IrPt3Ni3 [R-3], (10-11) surface, 11.0 Å film by DFT-PBEsol → electronic density of states near the Fermi level (within about 0.2 eV) 1.706 states/eV per atom, spin polarisation in the vicinity of the Fermi level -20.23 %, largest atomic spin magnetic moment 0.631 μ_B
W2N [P63/mmc], C substituting for N, 1 in 8 by DFT-r2SCAN → energy of substitution 0.77 eV